| compound | space group | theory | incompressibility [GPa] |
|---|---|---|---|
| Ti4Ru5Sn | P4/mmm | PET-OMat-S (machine-learned potential) | 201 |
| Ca3PtGa3Sn2 | P-62m | PET-MAD-S 1.6 (machine-learned potential) | 58 |
| GdNiAl | P-62m | r2SCAN | 94 |
| CuAl2Se4 | I-42m | PET-OMat-S (machine-learned potential) | 34 |